CaZrFe2Si2C [Cm, #8] by r2SCAN meta-GGA => absolute value of the nuclear quadrupole coupling constant of zirconium 11.3 MHz, highest pure quadrupole resonance frequency of zirconium 3.17 MHz, V_zz(C) -2.55 ×10²¹ V/m², EFG asymmetry parameter η at the C site 0.53
CrAsS [P213] by r2SCAN meta-GGA => absolute value of the nuclear quadrupole coupling constant of arsenic 276 MHz, highest pure quadrupole resonance frequency of arsenic 138 MHz, V_zz(S) 10.6 ×10²¹ V/m², EFG asymmetry parameter η at the S site 0.00, absolute value of the nuclear quadrupole coupling constant of sulfur 17.8 MHz, highest pure quadrupole resonance frequency of sulfur 8.88 MHz